Simulation summary

According to HSE12, tetragonal Li3AgPb4Te4F4 in I-42m, #121 (remark: doubtful: it includes the strain energy of another functional's geometry) has a ΔE_mix vs. P4/nmm AgPbTeF and P4/nmm LiPbTeF of -3.584 meV per atom.